DFT results

wurtzite Ga$_{0.75}$Sc$_{0.25}$N with 2.08% La on the cation sublattice, 0 GPa, Ga$_{35}$Sc$_{12}$LaN$_{48}$ quasirandom supercell, single configuration, one polar domain | DFT-PBEsol (remark: not checked against measurements) | piezoelectric stress constant e33 1.56 C m⁻² | piezoelectric stress constant e31 -0.51 C m⁻² | piezoelectric stress constant e15 -0.31 C m⁻² | effective piezoelectric stress coefficient e$_{31}$,f of a clamped film -1.23 C m⁻²
perovskite SrTiO3 with 1 Ba for Sr in 4 formula units, (001) film at +1% biaxial strain, space group Pm, pseudocubic axes a ≤ b | DFT (LDA) (remark: the same calculation in PBEsol on the r2SCAN+rVV10 structure missed its lab check; for one orientation of the dopants) | optical dielectric constant along the a axis 6.07 | high-frequency dielectric constant along b 6.07 | high-frequency dielectric constant along c 6.35
Si(001)-(2×1):H surface with SB steps of the rebonded type, bare only at the reaction site, reaction AsH3(g) → AsH2* + H* (dissociative adsorption) at two neighbouring rebonded atoms at a step's foot (bare Ge and bare Ge), 4.73 nm² slab cell | r2SCAN+rVV10 | transition-state interatomic distance of the As–Ge bond made in the reaction 2.45 Å | transition-state interatomic distance of the H–Ge bond made in the reaction 2.10 Å | TS bond length of the As–H bond that is cleaved 1.65 Å | lower-bound estimate of the transition structure's imaginary frequency 358 cm^-1
hydrogen-passivated (2×1) reconstruction of the silicon (001) surface, outside the reaction site, reaction SiH3Cl(g) → SiH3* + Cl* (dissociative adsorption) at the two atoms of one dimer (bare Si and bare Si), 2.36 nm² slab cell | RPBE//r2SCAN+rVV10 (remark: r2SCAN+rVV10 missed its lab check on barriers) | activation energy from the adsorbed state -0.08 eV | apparent barrier referenced to separated reactants 0.25 eV | activation energy of the reverse reaction 2.06 eV | effective energy barrier (largest climb from any state to any later state on the path) 0.33 eV
amorphous HfO$_2$ film surface carrying 6.7 fluorine atoms per nm², etch step *HfF4 + *O + HF(g) + HF(g) → *HfF4-F + *O-H + HF(g) (HF splitting its H-F bond over HfF4 and O, with a second HF as the proton's relay), seven-coordinate hafnium site, initial bond distances 1.96, 2.03, 2.03 Å to oxygen and 2.16, 2.18, 2.25, 2.43 Å to fluorine, 1.19 nm² cell | RPBE//r2SCAN+rVV10 (remark: not checked against measurements; a barrierless path may exist; a higher saddle may lie on the way; one patch of a glass that a learned potential made; one site of one small amorphous model; the saddle covers only a later part of the step; the saddle may be that of another motion; the surface is metastable, as it has a lower form) | transition-state energy relative to the initial state of the path 0.31 eV | energy of the TS referenced to the separated reactants -0.84 eV
CHC(CF)O adsorbed on Cu(111) | rev-vdW-DF2 | net Bader charge of the adsorbate -0.91 e | ΔΦ upon adsorption (1 adsorbate per 0.9 nm²) 0.97 eV | top harmonic vibrational frequency of the adsorbed species 2888 cm^-1
amorphous In-Ga mixed oxide with a molar In-to-Ga ratio of 1:5, O atom (bonded to 3 Ga; 3.26 Å from the defect) at interstitial H (charge -1; as a hydroxyl; nearest metals Ga at 2.5 Å, Ga at 2.5 Å, Ga at 2.7 Å, Ga at 3.0 Å and Ga at 3.1 Å) | LAK on r2SCAN geometries (remark: such values missed their lab check; a learned potential made the glass; metals trap two of the electrons, and in HSE06 such forms are almost never as stable as charge +1; includes a lasting rearrangement of the glass) | C_Q(¹⁷O) 5.97 MHz
precursor complex in the gas-phase ligand metathesis of Ti(CH$_3$)Cl$_3$ with BH$_3$ giving TiH(CH$_3$)Cl$_2$ and BH$_2$Cl, S = 0 | ωB97X-D3(BJ) | d(B–Cl) for the bond formed by the reaction 3.49 Å | Mayer bond order of the new B–Cl bond made by the reaction 0.00
atomic F adsorbed on hydroxylated tetragonal SrTiO3(001), SrO-ended, with 3.3 OH that bridge two Sr and 3.3 lattice OH per nm², coverage of 0.83 × 10¹⁴ cm⁻² | r2SCAN+rVV10 (remark: the real surface's reconstruction is left out; the surface is metastable, as it has a lower form; a bond of the surface opens) | E$_{def}$,surf 2.66 eV | E$_{int}$ between the deformed adsorbate and surface -5.71 eV | adsorption energy contribution from nonlocal vdW correlation -0.07 eV | ΔZPVE upon adsorption 0.04 eV | top harmonic vibrational wavenumber of the adsorbate 293 cm^-1
transition state of the gas-phase reaction RuCp2 + Si(NH2)4 → Ru(NH2)Cp + Si(NH2)3(cyclo[CHCHCHCHCH]), singlet path, step 2 of 2; second reactant: a molecular model of an amino group; surface modeled: silicon nitride | ωB97X-D3(BJ) (remark: another of the model's groups binds in the highest saddle, which may lie too low) | scissile Ru–C bond distance 2.49 Å | bond order (Mayer) of the Ru–C bond broken on going from reactants to products 0.19 | scissile Si–N bond distance 2.81 Å | bond order (Mayer) of the Si–N bond broken on going from reactants to products 0.11 | d(Ru–N) for the bond formed by the reaction 2.10 Å | Mayer bond order of the new Ru–N bond made by the reaction 0.67
gaseous aluminium triiodide (AlI3), Al atom (bonded to 3 I), isolated, in vacuum | PBEsol ΔSCF on r2SCAN+rVV10 geometries (remark: its lab check passed, but lacked some of these elements) | Al 2p3/2 chemical shift referenced to the aluminum atom bonded to 3 Cl in the free AlCl$_3$ molecule -0.90 eV
Al$_4$Pt$_4$Ba$_3$ (space group Cmcm), at the r2SCAN equilibrium geometry, lattice constants ordered b < a < c | DFT-PBEsol | specific Sharvin conductance, (111) plane 0.264 ×10¹⁵ S/m²